r²SCAN gives the (100) ordered Sb2Se0.5Te2.5 surface (space group Imm2, No. 44) (8.7 Å film) an E_surf of 0.06 J/m².
r²SCAN gives the (001) InI2 surface (space group Pnna, No. 52) (16.6 Å film) an E_surf of 0.05 J/m².
GGA-PBEsol predicts that the (11-20) Co3RhRu2 surface (space group P3m1, No. 156) (7.9 Å film) has an E_surf of 3.05 J/m².
GGA-PBEsol gives the (100) AgCl surface (space group P4_2/mnm, No. 136) (7.1 Å film) an E_surf of 0.05 J/m².
PET-MAD-S 1.6 (machine-learned potential) predicts that the (110) anatase HfO2 surface (8.4 Å film) has an E_surf of 1.86 J/m².
GGA-PBEsol gives the (101) Pd3NbMg2 surface (space group P4/mmm, No. 123) (5.6 Å film) an E_surf of 1.79 J/m².
r²SCAN gives the (100) Al4Ni2Co surface (space group C2/m, No. 12) (13.1 Å film) an E_surf of 1.67 J/m².
HSE gives the (11-20) ScKS2 surface (space group R-3m, No. 166) (9.5 Å film) an E_surf of 0.62 J/m².
GGA-PBEsol predicts that the (11-20) surface of CaHgO2 (space group P63/mmc) (8.9 Å film) has an E_surf of 0.62 J/m².
GGA-PBEsol predicts that the (11-20) AlCu3Ag4 surface (space group R3m, No. 160) (7.0 Å film) has an E_surf of 1.22 J/m².
r²SCAN gives the (110) CoZr4 surface (space group Ibam, No. 72) (10.9 Å film) an E_surf of 1.31 J/m².
HSE03 gives the (101) surface of ThCr2Si2-type RbCo2Se2 (space group I4/mmm) (11.0 Å film) (remark: doubtful: it includes the strain energy of another functional's geometry) an E_surf of 0.27 J/m².
r²SCAN gives the (11-20) AlCaAsO surface (space group P6_3mc, No. 186) (5.8 Å film) an E_surf of 0.94 J/m².
TM gives the (100) V5Ti surface (space group Cmmm, No. 65) (4.3 Å film) (remark: doubtful: it includes the strain energy of another functional's geometry) an E_surf of 2.73 J/m².
SevenNet-0 (machine-learned potential) gives the (001) InAgCa2 surface (space group Pmma, No. 51) (10.5 Å film) an E_surf of 0.49 J/m².
r²SCAN gives the (11-20) AgNiPt2 surface (space group R-3m, No. 166) (6.8 Å film) an E_surf of 1.84 J/m².